formula, symmetry, case, functional, remark, result
In4NPAs2, R3m, -, r²SCAN, -, lowest optical-branch frequency at the BZ center (negative for an imaginary mode) 35.34 cm⁻¹
strontium dicarbide-II, -, -, r²SCAN, -, lowest optical-branch frequency at the BZ center (negative for an imaginary mode) 69.10 cm⁻¹
Zr2Nb2CN, P2/m, -, r2SCAN+D3(BJ), -, lowest optical-branch frequency at the BZ center (negative for an imaginary mode) 141.4 cm⁻¹
Cs4Cd2SnSi, Amm2, on the lattice of Cs4Zn2SnSi, LC-ωPBE+SOC, -, lowest optical-branch frequency at the BZ center (negative for an imaginary mode) 37.27 cm⁻¹
open-framework Si (Si24), Cmcm, "+1.6% uniaxial strain along [010], other dimensions held", LDA, -, lowest optical-branch frequency at the BZ center (negative for an imaginary mode) 56.76 cm⁻¹
Ti2Pt2GeSi, R3m, (0001) plane strained biaxially by -2%, r²SCAN, -, lowest optical-branch frequency at the BZ center (negative for an imaginary mode) 63.37 cm⁻¹; mean clamped-ion dielectric constant 16.72; polarization-averaged long-wavelength refractive index 4.089
ordered Ge0.75Si0.25, Pmma, "(010)-plane biaxial strain: +3%, cell clamped out of plane", GGA-PBEsol, -, lowest optical-branch frequency at the BZ center (negative for an imaginary mode) 65.79 cm⁻¹
molybdenum mononitride, P6_3/mmc, (11-20) plane strained biaxially by +1.2%, GGA-PBEsol, -, lowest optical-branch frequency at the BZ center (negative for an imaginary mode) 106.8 cm⁻¹
Ag4IClBr2, I-4, -, r²SCAN, -, lowest optical-branch frequency at the BZ center (negative for an imaginary mode) 15.22 cm⁻¹; mean clamped-ion dielectric constant 4.058; polarization-averaged long-wavelength refractive index 2.014
Y2InAlN4, P3m1, -, GGA-PBEsol, -, lowest optical-branch frequency at the BZ center (negative for an imaginary mode) 66.17 cm⁻¹
YHfAs, P4/nmm, -, GGA-PBEsol, -, "lowest optical-branch frequency at the BZ center (negative for an imaginary mode) 106.6 cm⁻¹; phonon-limited in-plane resistivity ρab at room temperature 26.95 micro-ohm cm; ρc (phonon-limited, 300 K) 96.23 micro-ohm cm; electron-phonon interaction constant lambda 0.354; electron mean free path at room temperature 4.548 nm"
Si2CN4, Aea2, -, r²SCAN, -, lowest optical-branch frequency at the BZ center (negative for an imaginary mode) 98.91 cm⁻¹; mean clamped-ion dielectric constant 3.342; polarization-averaged long-wavelength refractive index 1.828
Ta3Ti2CN4, P3m1, -, SevenNet-l3i5 (machine-learned potential), -, lowest optical-branch frequency at the BZ center (negative for an imaginary mode) 60.82 cm⁻¹
MgTlAlSeTe3, P1, -, HSE06, -, lowest optical-branch frequency at the BZ center (negative for an imaginary mode) 51.35 cm⁻¹
TiAuGa2, P4/mmm, -, BLYP, -, lowest optical-branch frequency at the BZ center (negative for an imaginary mode) 52.15 cm⁻¹
LiSr2PO, P4/mmm, -, PBEsol+D3(BJ), -, lowest optical-branch frequency at the BZ center (negative for an imaginary mode) 71.34 cm⁻¹
YWF6, Fm-3m, -, r²SCAN, -, lowest optical-branch frequency at the BZ center (negative for an imaginary mode) 46.74 cm⁻¹
NiAg2Zn3, P4/mmm, -, SevenNet-0 (machine-learned potential), -, lowest optical-branch frequency at the BZ center (negative for an imaginary mode) 46.45 cm⁻¹
β-moly disilicide, P6_222, applied [1-100]–[0001] shear of +5.4%, LDA, -, lowest optical-branch frequency at the BZ center (negative for an imaginary mode) 198.0 cm⁻¹
ZnCd4SSe4, Imm2, -, PET-MAD-S 1.6 (machine-learned potential), -, lowest optical-branch frequency at the BZ center (negative for an imaginary mode) 34.81 cm⁻¹
YZnIn5, P4/mmm, -, GGA-PBEsol, -, "lowest optical-branch frequency at the BZ center (negative for an imaginary mode) 57.46 cm⁻¹; phonon-limited in-plane resistivity ρab at room temperature 20.01 micro-ohm cm; ρc (phonon-limited, 300 K) 20.32 micro-ohm cm; electron-phonon interaction constant lambda 0.611; electron mean free path at room temperature 7.094 nm"
Ba2RuZnN, P4/mmm, -, SevenNet-l3i5 (machine-learned potential), doubtful: it relaxed to a cell whose proportions differ from the given one's by over 8%, lowest optical-branch frequency at the BZ center (negative for an imaginary mode) -475.2 cm⁻¹
TiPd4, I4/m, -, HSE06, -, lowest optical-branch frequency at the BZ center (negative for an imaginary mode) 109.6 cm⁻¹
Al3P2As, Imm2, at 1 GPa, GGA-PBEsol, -, lowest optical-branch frequency at the BZ center (negative for an imaginary mode) 104.1 cm⁻¹; average lattice thermal conductivity at room temperature 41.16 W/(m·K); lattice thermal conductivity (κxx + κyy + κzz)/3 at room temperature with one isotope per element 41.16 W/(m·K)
IrPt4, I4/m, under uniaxial strain of -2% in the [110] direction, r²SCAN, -, lowest optical-branch frequency at the BZ center (negative for an imaginary mode) 97.06 cm⁻¹
Sn3Ge3Se2Te4, Cm, under an applied pressure of 4.5 GPa, rVV10, -, lowest optical-branch frequency at the BZ center (negative for an imaginary mode) 45.19 cm⁻¹
Sn3Ge4C, P3m1, at 3 GPa, GFN1-xTB (tight binding), -, lowest optical-branch frequency at the BZ center (negative for an imaginary mode) -35.61 cm⁻¹
Y4Au3Li, P4/mmm, -, GGA-PBEsol, -, lowest optical-branch frequency at the BZ center (negative for an imaginary mode) 39.04 cm⁻¹
Pb3Se2Te, Imm2, constrained to the Hg3Se2Te lattice, r²SCAN, -, lowest optical-branch frequency at the BZ center (negative for an imaginary mode) 23.88 cm⁻¹
Lu5ScWO12, P1, on the lattice of YLu5WO12, GGA-PBEsol, -, lowest optical-branch frequency at the BZ center (negative for an imaginary mode) 76.63 cm⁻¹; mean clamped-ion dielectric constant 4.847; polarization-averaged long-wavelength refractive index 2.202
AgScSe2, R-3m, -, r²SCAN, -, lowest optical-branch frequency at the BZ center (negative for an imaginary mode) 47.71 cm⁻¹
Ti2SnS5Se, P3m1, -, rVV10, -, lowest optical-branch frequency at the BZ center (negative for an imaginary mode) 23.52 cm⁻¹